Calculated properties

[optB88-vdW//rev-vdW-DF2] CH3C* + O* → CH2C* + OH* on Rh(211) (remark: the same calculation in rev-vdW-DF2 missed its lab check): activation barrier from the separately adsorbed reactants = 0.85 eV